DFT results

tetragonal Sr4In2N(100) slab (I4_1/amd); r2SCAN; surface energy 0.6 J/m²
monoclinic Ga16Sn7TcO32(11-2) slab (Cm); r2SCAN (remark: may be polar); surface energy 0.9 J/m²
cubic ScNi4Zn(311) slab (F-43m), spin polarisation off; RPBE; surface energy 1.7 J/m²
half-Heusler NbFeSb(100) slab, spin polarisation off; r²SCAN+rVV10; surface energy 2.7 J/m²
trigonal Ti2Nb3Mo4(10-12) slab (P-3m1); r2SCAN; surface energy 2.7 J/m²
Nb3Ru4Zn (P4/mmm), (112) surface; r2SCAN; surface energy 2.3 J/m²
hexagonal Pt9Cu3B5(11-21) slab (P-62m); r2SCAN; surface energy 1.6 J/m²
tetragonal CrAu4(121) slab (I4/m); r²SCAN+rVV10; surface energy 1.3 J/m²
CuMg2InSe4 (Cm), (010) surface; r2SCAN; surface energy 0.5 J/m²
pyrite-type PtBi2(111) slab; r2SCAN; surface energy 0.7 J/m²
L12 Co3Pt(211) slab; r2SCAN; surface energy 2.3 J/m²
AgSbS (Pnma), (100) surface; r2SCAN; surface energy 0.3 J/m²